α-Al2O3 with a hydroxylated (0001) facet carrying terminal OH at 5.1 nm⁻² and bridged OH at 5.1 nm⁻², surface O atom (bonded to 3 Al; 2.4 Å below the adsorbate-free surface's top heavy atom) beside reacted HNMe2 (turned into C2H8N (with H from the slab, with no bond to the surface)), coverage 0.73 per nm² | r2SCAN+rVV10 (remark: other products may be lower) | smallest bonded O–Al distance: 1.74 angstrom | distance from O to its farthest bonded Al neighbor: 1.87 angstrom